First-principles data

crystal	symmetry	case	functional	relative weight of the Wigner coherence term in κ_lat at 300 K (BTE with an ML interatomic potential) [%]	4-phonon scattering normalised by total scattering for heat-transporting modes at 300 K (phonon Boltzmann equation, MLFF) [%]	phonon MFP at 50% of cumulative κ_L at 300 K from the Boltzmann transport equation with an MLIP [nm]	phonon thermal conductivity along a at 300 K from the BTE with MLIP force constants [W m⁻¹ K⁻¹]	κ_L along b at 300 K (BTE, MLIP) [W m⁻¹ K⁻¹]	phonon thermal conductivity along the c axis at 300 K from the BTE with an ML potential [W m⁻¹ K⁻¹]
CuHg2AlTe4 (copper mercury aluminum telluride)	Pmn21	temperature: 300	Boltzmann equation in PET-MAD, on a structure that the potential relaxed and DFT didn't	5.60	19.5	54.9	1.34	1.13	1.30
zinc hexafluorotitanate (ZnTiF6)	R-3	temperature: 300	Boltzmann equation in PET-MAD, on a structure that the potential relaxed and DFT didn't	14.78	16.7	6.5	2.69	2.69	3.64